Computed values

* reduced-density amorphous InGaZnO4 (ρ = 4.75 g cm⁻³), Ga atom (bonded to 4 O; 3.98 Å from the defect) at an O vacancy holding one H (charge -1; as H on metal; the missing O was bonded to 1 Ga and 2 Zn; nearest metals Ga at 1.8 Å, Zn at 2.3 Å, Zn at 2.7 Å, In at 3.1 Å and Ga at 3.8 Å): DFT (r2SCAN) (remark: such values missed their lab check; a learned potential made the glass; metals trap two of the electrons, and in HSE06 such forms are almost never as stable as charge +1) quadrupole coupling C_Q of ⁷¹Ga 35.4 MHz, field-gradient asymmetry η 0.20